HSE06 ΔSCF on r²SCAN geometries run on amorphous In-Zn-O with In:Zn = 2:1, Zn atom (neighbours O at 1.91, 1.92, 1.93 and 2.16 Å; nearest metal Zn at 2.71 Å; 2.91 Å from the defect) at an O vacancy (charge +2; the missing O was bonded to 3 In and 1 Zn; nearest metals In at 2.3 Å, In at 2.5 Å, In at 2.6 Å, In at 2.8 Å and Zn at 2.9 Å) (remark: not checked against measurements; a learned potential made the glass; includes a lasting rearrangement of the glass; without the cell's charged background, about 0.2 eV higher per unit of positive charge) finished: EB(Zn 2p) − ⟨EB(Zn 2p, defect-free film)⟩ = 0.09 eV
LAK ΔSCF on r²SCAN geometries run on amorphous Ga-Zn-O with Ga:Zn = 5:1, Zn atom (neighbours O at 1.98, 2.02, 2.16 and 2.18 Å; H at 1.68 Å; nearest metal Ga at 2.75 Å; 1.68 Å from the defect) at interstitial H (charge -1; as H on metal; nearest metals Zn at 1.7 Å, Ga at 1.7 Å, Zn at 2.8 Å, Ga at 3.1 Å and Ga at 3.1 Å) (remark: not checked against measurements; a learned potential made the glass; usually not the lowest form at this charge; without the cell's charged background, about 0.2 eV higher per unit of positive charge) finished: EB(Zn 2p) − ⟨EB(Zn 2p, defect-free film)⟩ = -0.12 eV
PBEsol ΔSCF on HSE06 geometries run on model 2 of an amorphous SiO2 film on amorphous InGaZnO4, Zn atom (bonded to 3 O at 1.94 to 2.01 Å and 1 N at 2.01 Å; bonded to the added N; 2.3 Å into the amorphous InGaZnO4 from the interface) at N on O's site with added H (charge +6; 0.2 Å into the amorphous InGaZnO4 from the interface) in a stack (remark: atoms' shifts narrowly missed their lab check; one small model of the interface; includes a wider rearrangement of the stack; an unsure alignment; a final state kept from drawing electrons into an empty level) finished: ΔBE (Zn 2p, same atom, with defect minus without) = 1.22 eV, Zn 2p core-level shift in the initial-state approximation, with respect to the same atom in the absence of the defect = 1.42 eV, Zn 2p chemical shift due to final-state effects, relative to the same atom in the defect-free system = -0.20 eV
HSE06 ΔSCF on r²SCAN geometries run on amorphous Ga-Zn-O with Ga:Zn = 1:5, Zn atom (neighbours O at 2.00 and 2.08 Å; H at 1.72 Å; nearest metal Zn at 2.65 Å; 1.62 Å from the defect) at an O vacancy holding one H (charge -1; as H on metal; the missing O was bonded to 4 Zn; nearest metals Zn at 1.6 Å, Zn at 1.8 Å, Zn at 1.8 Å, Zn at 2.5 Å and Zn at 3.4 Å) (remark: not checked against measurements; a learned potential made the glass; metals trap two of the electrons, and in HSE06 such forms are almost never as stable as charge +1; without the cell's charged background, about 0.2 eV higher per unit of positive charge) finished: EB(Zn 2p) − ⟨EB(Zn 2p, defect-free film)⟩ = 0.19 eV